[PBEsol on r²SCAN geometries] RhSi (Pnma), K migration by the vacancy mechanism, on Si's site, paired with a vacancy of Si, axes b < a < c (remark: the same calculation in r2SCAN missed its lab check): activation energy of diffusion at a fixed vacancy concentration = 0.73 eV